First-principles data

Within DFT (r2SCAN), tetragonal Sr2Au [I4/mcm, tetragonal] is found to have an average volume per atom of 36 A^3/atom.
monoclinic NaY2AgSe4 [P2/m, monoclinic] (-2% uniaxial strain along [010]) was studied in DFT (r2SCAN), where its average volume per atom equals 25 A^3/atom.
Mg2CdZn2Se5 [I-4m2] was studied in PET-OMAD-S (machine-learned potential), where its average volume per atom equals 25 A^3/atom.
Within PET-MAD-S 1.6 (machine-learned potential), hexagonal Ti3GeN2 [P63/mmc, hexagonal] is found to have an average volume per atom of 12 A^3/atom.